Calculated properties

| Compound | Symmetry | System | Theory | Remark | Zr-N bond length (2 nearest N atoms) [angstrom] | d(Zr–N) for the 3rd–4th nearest N atoms [angstrom] |
|---|---|---|---|---|---|---|
| BN | F-43m | Zr on B's site, neutral, 1 unpaired electron | HSE06 hybrid DFT | from a small supercell, whose images affect the defect strongly | 1.89 | 1.97 |